- *HCHO → *HCO + *H on CH2CHCHCH2*-precovered Ru(0001), 2.0 CH2CHCHCH2* nm⁻², supercell area of 1.02 nm²: harmonic transition-state theory on RPBE//rev-vdW-DF2 (remark: any barrier to entering the layer is left out) log10 γ (reaction probability per gas-phase collision with the surface, no blocking by the layer, 300 °C) -0.5
- formation of NH2NH* and H* from N2H4* on the Rh(111) slab with EtCp preadsorbed at a surface density of 1.9 nm⁻², supercell area of 1.57 nm²: harmonic transition-state theory on optB88-vdW//rev-vdW-DF2 (remark: the same calculation in rev-vdW-DF2 missed its lab check on clean surfaces' barriers; any barrier to entering the layer is left out) log10 γ (reaction probability per gas-phase collision with the surface, no blocking by the layer, 300 °C) -0.7
- reaction Co(iPr-dad)2* → Co(iPr-dad)* + iPr-dad* on Co/Si-terminated CoSi(100) precovered with 3.8 I per nm², 1.56 nm² cell, iPr-dad: 1,4-diisopropyl-1,4-diazabutadiene: harmonic transition-state theory on RPBE//rev-vdW-DF2 (remark: the barrier may be too high, as the path starts above the reactants' lowest state; the search may have missed a lower arrangement of the layer; a lower path may have been missed; any barrier to entering the layer is left out; DFT didn't follow the whole path; may be too fast, as any rise to the separated fragments isn't counted) log10 γ (reaction probability per gas-phase collision with the surface, no blocking by the layer, 300 °C) -34.9
- dissociation of adsorbed IrCl(CO)3 into Ir(CO)3* and Cl* on the Al/Ir-terminated (110) surface of IrAl at a Cl precoverage of 5.9 nm⁻², supercell area of 1.02 nm²: harmonic transition-state theory on optB88-vdW//rev-vdW-DF2 (remark: the same calculation in rev-vdW-DF2 missed its lab check on clean surfaces' barriers; the layer rearranges into a higher form than its reference, and a lower one may exist; the barrier may be far too high, as the top wasn't joined to the reactant; no saddle, as the path falls straight to the products; may be too fast, as any rise to the separated fragments isn't counted) log10 γ (reaction probability per gas-phase collision with the surface, no blocking by the layer, 300 °C) 0.0
- adsorbed (CH3)2NNH2 splitting into adsorbed N(CH3)2 and NH2 on Ir(111) predosed with 1.9 (EtCp) per nm², supercell area of 1.61 nm²: harmonic transition-state theory on rev-vdW-DF2 (remark: this method missed its lab check on clean surfaces' barriers; any barrier to entering the layer is left out; may be too fast, as any rise to the separated fragments isn't counted) log10 γ (reaction probability per gas-phase collision with the surface, no blocking by the layer, 300 °C) 0.0
- cleavage of SiH3N(CH3)2* into SiH2N(CH3)2* + H* on a tetragonal MoSi2(112) slab terminated by Si and pre-covered by 8.1 CO per nm², supercell area of 1.24 nm²: harmonic transition-state theory on RPBE//rev-vdW-DF2 (remark: the layer has a lower arrangement that the search missed; the surface itself rearranges; counts from the reactant's rearranged layer; the top may be too high, as its layer is in a higher form than the reactant's; may include a further rebuilding of the surface; only an estimate, as no saddle converged; may be too fast, as any rise to the separated fragments isn't counted) log10 γ (reaction probability per gas-phase collision with the surface, no blocking by the layer, 300 °C) -15.5
- reaction Ni(dmap)2* → Ni(dmap)* + dmap* on Al/Ni-terminated NiAl(110) precovered with 1.8 CH3CH(CH2)CH3 per nm², 1.64 nm² cell, dmap: 1-dimethylamino-2-propoxide: harmonic transition-state theory on RPBE//rev-vdW-DF2 (remark: the path may rise further; any barrier to entering the layer is left out; only an estimate, as no saddle converged; may be too fast, as any rise to the separated fragments isn't counted; DFT didn't follow the whole path) log10 γ (reaction probability per gas-phase collision with the surface, no blocking by the layer, 300 °C) -6.9
- Nb(CH3)3Cl2* → Nb(CH3)3Cl* + Cl* over Si-terminated NbSi2(10-12) in the presence of 3.3 N(CH3)2 per nm², supercell area of 1.53 nm²: harmonic transition-state theory on r2SCAN+rVV10//rev-vdW-DF2 (remark: the same calculation in rev-vdW-DF2 missed its lab check on clean surfaces' barriers; the surface itself rearranges; the search may have missed a lower arrangement of the layer; may be too fast, as any rise to the separated fragments isn't counted) log10 γ (reaction probability per gas-phase collision with the surface, no blocking by the layer, 300 °C) -2.0
- *Mo(CH2CHCHCH2)3 → *Mo(CH2CHCHCH2)2(CH2CHCHCH) + *H on CH2CHCHCH2*-precovered Mo(110), 1.7 CH2CHCHCH2* nm⁻², supercell area of 1.75 nm²: harmonic transition-state theory on RPBE//rev-vdW-DF2 (remark: any barrier to entering the layer is left out; may be too fast, as any rise to the separated fragments isn't counted) log10 γ (reaction probability per gas-phase collision with the surface, no blocking by the layer, 300 °C) -4.5
- SiH3N(CH3)2* dissociation to N(CH3)2* and SiH3* on the Si-terminated TaSi2(10-12) surface at a precoverage of 6.5 I nm⁻², supercell area of 1.53 nm²: harmonic transition-state theory on optB88-vdW//rev-vdW-DF2 (remark: the same calculation in rev-vdW-DF2 missed its lab check on clean surfaces' barriers; the surface itself rearranges; the layer rearranges into a higher form than its reference, and a lower one may exist; the search may have missed a lower arrangement of the layer; may be too fast, as any rise to the separated fragments isn't counted) log10 γ (reaction probability per gas-phase collision with the surface, no blocking by the layer, 300 °C) -30.2
- transfer of one chlorine atom from SiHCl3* to the surface, leaving SiHCl2*, on NiSi(111) (Ni/Si-terminated, 1.7 preadsorbed CH2CHCH2/nm²), supercell area of 1.16 nm²: harmonic transition-state theory on r2SCAN+rVV10//rev-vdW-DF2 (remark: the same calculation in rev-vdW-DF2 missed its lab check on clean surfaces' barriers; any barrier to entering the layer is left out; the saddle is mainly another motion than the bond's breaking) log10 γ (reaction probability per gas-phase collision with the surface, no blocking by the layer, 300 °C) -1.8
- reaction Ti(N(CH3)2)3(Cp)* → Ti(CH3NCH2)(N(CH3)2)2(Cp)* + H* on Si-terminated C54-TiSi2(111) precovered with 2.8 (Cp) per nm², supercell area of 1.82 nm²: harmonic transition-state theory on RPBE//rev-vdW-DF2 (remark: may be too fast, as any rise to the separated fragments isn't counted) log10 γ (reaction probability per gas-phase collision with the surface, no blocking by the layer, 300 °C) -25.5
- decomposition of adsorbed SiH2I2 to adsorbed SiH2I and adsorbed I on silicon-terminated tetragonal WSi2(112) with 14.5 extra silicon atoms preadsorbed per square nanometer, supercell area of 1.24 nm²: harmonic transition-state theory on RPBE//rev-vdW-DF2 (remark: the barrier may be far too high, as the path may not begin at the reactant's lowest pose; the search may have missed a lower arrangement of the layer) log₁₀ of the surface reaction probability per collision from the gas phase at 300 °C -8.2
- reaction AlH3(N(CH3)3)* → AlH2(N(CH3)3)* + H* on Al/Sc-terminated Al3Sc(111) precovered with 2.5 (MeCp) per nm², supercell area of 2.03 nm²: harmonic transition-state theory on rev-vdW-DF2 (remark: this method missed its lab check on clean surfaces' barriers; the surface itself rearranges; may include a further rebuilding of the surface; may be too fast, as any rise to the separated fragments isn't counted) log10 γ (reaction probability per gas-phase collision with the surface, no blocking by the layer, 300 °C) -0.3
- reaction Ni(CO)4* → Ni(CO)3* + CO* on Ni-terminated δ-Ni2Si(100) (axes b < a < c) precovered with 4.8 I per nm², supercell area of 1.05 nm²: harmonic transition-state theory on optB88-vdW//rev-vdW-DF2 (remark: the same calculation in rev-vdW-DF2 missed its lab check on clean surfaces' barriers; the saddle has no imaginary mode on a rigid slab; the layer rearranges into a higher form than its reference, and a lower one may exist; may be too fast, as any rise to the separated fragments isn't counted) log10 γ (reaction probability per gas-phase collision with the surface, no blocking by the layer, 300 °C) 0.0
- the reaction IrCl3* → IrCl2* + Cl* on Si-terminated IrSi(011) (axes b < a < c) precovered with 8.3 I per nm², 1.57 nm² cell: harmonic transition-state theory on optB88-vdW//rev-vdW-DF2 (remark: the same calculation in rev-vdW-DF2 missed its lab check on clean surfaces' barriers; the layer rearranges into a higher form than its reference, and a lower one may exist; any barrier to entering the layer is left out; only an estimate, as no saddle converged; may be too fast, as any rise to the separated fragments isn't counted) log10 γ (reaction probability per gas-phase collision with the surface, no blocking by the layer, 300 °C) 0.0
- Cu(acac)2* -> Cu(acac)* + acac* on θ-CuAl2(001) (Al-terminated), CH3CH(CH2)CH3 precoverage 2.7 per nm², 1.83 nm² cell, acac: acetylacetonate: harmonic transition-state theory on optB88-vdW//rev-vdW-DF2 (remark: the same calculation in rev-vdW-DF2 missed its lab check on clean surfaces' barriers; the surface itself rearranges; the layer rearranges into a higher form than its reference, and a lower one may exist; the search may have missed a lower arrangement of the layer; may be too fast, as any rise to the separated fragments isn't counted) log10 γ (reaction probability per gas-phase collision with the surface, no blocking by the layer, 300 °C) 0.0
- elementary reaction AlCpCl2* → AlCl2* + (Cp)* at the Al/Ru-terminated (110) face of RuAl: harmonic transition-state theory on optB88-vdW//rev-vdW-DF2 (remark: the same calculation in rev-vdW-DF2 missed its lab check on barriers) log₁₀ of the surface reaction probability per collision from the gas phase at 300 °C 0.0
- SiHCl3* → SiHCl2* + Cl* over Si-terminated NiSi2(111) in the presence of 7.8 CO per nm², supercell area of 1.15 nm²: harmonic transition-state theory on r2SCAN+rVV10//rev-vdW-DF2 (remark: the same calculation in rev-vdW-DF2 missed its lab check on clean surfaces' barriers; the layer has a lower arrangement that the search missed; the surface itself rearranges; counts from the reactant's rearranged layer; the top may be too high, as its layer is in a higher form than the reactant's; the layer is metastable; the barrier may be too low, as DFT didn't follow the whole path) log10 γ (reaction probability per gas-phase collision with the surface, no blocking by the layer, 300 °C) -17.2
- RuF5* → RuF4* + F* on a RuSi(110) slab (CsCl type, Ru/Si-terminated) with a preadsorbed Si coverage of 14.4 nm⁻², supercell area of 0.97 nm²: harmonic transition-state theory on r2SCAN+rVV10//rev-vdW-DF2 (remark: the same calculation in rev-vdW-DF2 missed its lab check on clean surfaces' barriers; no saddle was found on the path; may be too fast, as any rise to the separated fragments isn't counted; further bonds break past the saddle) log₁₀ of the surface reaction probability per collision from the gas phase at 300 °C 0.0
- the reaction AlI3* → AlI2* + I* on Al-terminated Al3Ti(110) precovered with 8.6 CH3 per nm², 1.4 nm² cell: harmonic transition-state theory on RPBE//rev-vdW-DF2 (remark: the layer has a lower arrangement that the search missed; the layer is metastable; only an estimate, as no saddle converged; may be too fast, as any rise to the separated fragments isn't counted) log10 γ (reaction probability per gas-phase collision with the surface, no blocking by the layer, 300 °C) -43.3